DFT results

Within r2SCAN+U, perovskite-type RbNbO3 (Amm2) is found to have a formation energy per atom of -2.8 eV atom⁻¹. Within DFT (PBE), PN2H (P212121) is found to have a formation energy per atom of -0.3 eV atom⁻¹. Cs2HgPdCl6 (Fm-3m) was studied in r2SCAN+rVV10, where its formation energy per atom equals -1.5 eV atom⁻¹. Within r2SCAN+rVV10, RbK2LuBr6 (Pc) is found to have a formation energy per atom of -2.0 eV atom⁻¹. AgAuF8 (P-1) was studied in r2SCAN+D4, where its formation energy per atom equals -1.0 eV atom⁻¹. In the lab, Ir2S3 (Pbcn) shows a formation enthalpy of -234 kJ/mol. Ir2S3 (Pbcn) was studied in DFT (r2SCAN), where its formation energy per atom equals -0.5 eV atom⁻¹. Within DFT (PBE), ScHfSi (I4/mmm) is found to have a formation energy per atom of -0.6 eV atom⁻¹. Within r2SCAN+rVV10, rhombohedral perovskite LaGaO3 is found to have a formation energy per atom of -3.0 eV atom⁻¹. Within DFT (r2SCAN), Mn4Ni4PtSn (R-3m) is found to have a formation energy per atom of -0.3 eV atom⁻¹. KHg4As3 (R-3m) was studied in DFT (r2SCAN), where its formation energy per atom equals -0.1 eV atom⁻¹. Pa(BH4)4 (I-42m) was studied in r2SCAN+rVV10, where its formation energy per atom equals -0.2 eV atom⁻¹. Mg5O4F2 (P-3m1) was studied in vdW-DF3-opt2, where its formation energy per atom equals -3.1 eV atom⁻¹.